Simulation summary

compound & system & functional & remark & oxygen K-edge photoabsorption onset (defined by σ reaching 0.25 Mb) [eV] & O K-edge absorption centroid position in the 528–548 eV window [eV] & oxygen K-edge absorption peak energy (1st of 2 peaks) [eV] & absorption peak position E$_{peak}$ at the O K edge (peak 2 of 2) [eV] \\
\hline
amorphous InGaZnO$_4$ generated with a cooling rate of 270 K/ps & O atom (neighbours Ga at 1.87 Å (which has 4 O), Zn at 1.98 Å (4 O), Zn at 2.07 Å (4 O), In at 2.20 Å (6 O)), defect-free, melt-quenched sample 1, broadened by 1 eV, energy scale aligned to the experimental peak of ZnO & r2SCAN with a full core hole & such values missed their lab check; a learned potential made the glass & 532.42 & 538.45 & 534.4 & 538.2 \\